Simulation summary

[rSCAN] hafnium oxide in Pca21, (010) facet, film thickness 10.1 Å (remark: doubtful: it includes the strain energy of another functional's geometry): γ_surf = 2.11 J/m^2
[PBE+D3] gallium phosphide, (110) facet, film thickness 9.7 Å (remark: doubtful: it includes the strain energy of another functional's geometry): γ_surf = 0.99 J/m^2; vs observed: surface energy 1.9 J/m² (zinc-blende, (110) face)